DFT results

1. Ca3MgO4 (space group Cmmm), interstitial Fe: r2SCAN, against HSE06's band edges donor energy level below the bottom of the conduction band 1.26 eV, ionization energy of the deepest defect level, measured from the nearer band edge 2.42 eV